Compound & Space group & Functional & Formation energy referenced to the P63mc phases of GaAs and AlAs [meV/atom] \\
\hline
ordered Al0.25Ga0.75As & #8 & MACE-MPA-0 (machine-learned potential) & -1.346 \\